{"formula": "Zr2P2O", "sg": "C2/m", "case": "-2% (100) biaxial strain", "xc": "DFT-PBEsol", "average DOS within approximately ±0.2 eV of the Fermi level [states/eV per atom]": 0.178, "ΔE vs. the undeformed cell [meV atom⁻¹]": 11.04, "average in-plane stress (σ_xx + σ_yy)/2 (tensile > 0) [GPa]": -5.035}
{"formula": "CsKPb2O3", "sg": "C2", "xc": "DFT-PBEsol", "atomic volume [Å³/atom]": 24.1}
{"formula": "Mn3Pt", "sg": "P6_3/mmc", "xc": "rev-vdW-DF2", "average DOS within approximately ±0.2 eV of the Fermi level [states/eV per atom]": 0.583}
{"formula": "Rb2NaIrO6", "sg": "Fm-3m", "xc": "SevenNet-0 (machine-learned potential)", "atomic volume [Å³/atom]": 15.8}